When RhTi$_{2}$S$_{4}$ (space group No. 12) is calculated with r2SCAN, the ⟨V$_{Bader}$⟩(Rh) is 14.3 Å3, the ⟨V$_{Bader}$⟩(Ti) is 9.1 Å3 and the ⟨V$_{Bader}$⟩(S) is 20.8 Å3.